Computed values

| Compound | Space group | System | Functional | ΔE_f [eV per atom] | experimental value |
|---|---|---|---|---|---|
| Zr3BSb | Pm-3m | - | PBE | -0.46 | - |
| Li2HfIr4Al | I41/amd | - | PBE | -0.59 | - |
| WF3 | Pm-3m | - | r2SCAN+U+rVV10 | -2.44 | - |
| Au2Sc5F21 | P-1 | - | r2SCAN+rVV10 | -3.36 | - |
| Rb2CuAs | Cmcm | - | HSEsol | -0.38 | - |
| BiCu2O4 | I41/a | - | r2SCAN+rVV10 | -1.00 | - |
| Sc2MnGe2 | P4/mbm | - | PBE | -0.63 | - |
| CuB2PS2 | Cc | - | r2SCANh | -0.34 | - |
| Na2Ta2CSb2 | I4/mmm | - | r2SCAN | -0.33 | - |
| Sr2MgO2Cl2 | I4/mmm | - | HSE06 | -2.72 | - |
| TiNb4 | I4/m | - | r2SCAN | 0.03 | - |
| Na2CaZnAs2 | Pmc21 | - | r2SCAN | -0.84 | - |
| trirutile CoSb2O6 | - | - | PBE | -1.21 | - |
| Cs2PbI2Cl2 | I4/mmm | - | r2SCAN | -1.67 | - |
| Hg3Te2I2 | I213 | - | r2SCAN+D3 | -0.29 | - |
| KInSn2 | Cmcm | - | r2SCAN | -0.19 | - |
| Ba(OH)2·H2O | Pm | - | r2SCAN+rVV10 | -1.62 | Ba(OH)2(H2O) (phase not stated): formation enthalpy = -299 kcal/mol (298 K) |
| CoPO4·H2O | C2/c | - | r2SCAN+U | -1.68 | - |
| Na2V4O9 | P4/n | - | r2SCAN+U+rVV10 | -2.36 | - |
| MgBe2MnTe4 | I-42m | - | r2SCAN+rVV10 | -0.56 | - |
| Na4Cu4Se3S | P4mm | - | r2SCAN | -0.73 | - |
| TcO(SO4) | C2/c | - | r2SCAN | -1.41 | - |
| ZrCo4Al8 | I4/mmm | - | r2SCAN | -0.47 | - |
| Ag6V2F9 | C2/c | - | r2SCAN+U | -1.92 | - |
| Zr3Co4Sn3 | Imm2 | - | r2SCAN | -0.42 | - |
| LiMgAuSn | F-43m | - | r2SCAN | -0.42 | - |
| LiCoMnO4 | Imma | - | r2SCAN+U | -1.82 | - |
| LiFe2RuO6 | R3 | - | r2SCAN+rVV10 | -1.60 | - |
| Hf5BeTe2 | I4/mcm | no spin | r2SCAN+rVV10 | -0.45 | - |
| ThCoAl | Pnma | no spin | r2SCAN | -0.38 | - |
| cubic TlMnCl3 | - | - | PBE+U | -1.46 | - |
| MgMnSe2 | P2221 | - | r2SCAN | -1.17 | - |